r²SCAN+rVV10 run on CuBi (space group Pmma) finished: average energy of a set of vacancies = 0.67 eV
DFT-r2SCAN run on Na2ZnSe2 (space group Ibam) finished: G = 13 GPa, Young's modulus E = 34 GPa
DFT-r2SCAN run on Ti2Ga (space group P63/mmc), (11-20) facet finished: surface energy = 1.87 J/m^2
HSE06, as a correction to r²SCAN+rVV10 run on CuIn2PSe2 (space group I-4m2), (1 0 0) facet finished: ionization energy I from DFT-HSE06 = 5.34 eV, electron affinity (EA) from the HSE06 hybrid functional = 4.38 eV
r²SCANh run on Hg16Cd16O31S (space group Cm) finished: calculated band gap with SOC = 1.78 eV, ρ_calc = 8.84 g/cc, energy relative to the most stable decomposition products = 75 meV/atom
DFT-r2SCAN run on Cr3CN (space group Cmcm) finished: atomic volume = 9.5 Å³/atom
DFT-r2SCAN run on InTi4N3 (space group P63/mmc), (10-10) facet finished: work function = 3.37 eV
DFT-HSE06 run on Sr3CaTi4O12 (space group P4/mmm) finished: ΔH_f = -3.26 eV atom⁻¹